HISS gives V_C near the interface of SiO2 on the polar faces of 4H-SiC (3.8 Å into the 4H-SiC from interface 1, the Si face, (0001), of 4H-SiC against SiO2, at a site bonded to 4 Si) (remark: one site in one model; shallow levels aren't counted) a stable charge state in the p-type limit (EF at the top of the 4H-SiC valence band) of 2 e and a stable charge state for EF at the 4H-SiC conduction band minimum of -2 e.